Ti3TlC (Pm-3m), (210) surface / r²SCAN / surface energy σ: 2.28 J/m²
TaZn₃ (Pm3̄m), (100) surface / r²SCAN / surface energy σ: 2.15 J/m²
nickeline (NiAs), (101̄2) surface, nonmagnetic calculation / r²SCAN / surface energy σ: 0.98 J/m²
Ti₁₀Si₃As₃ (P6̄2m), (0001) surface / r²SCAN / surface energy σ: 1.69 J/m²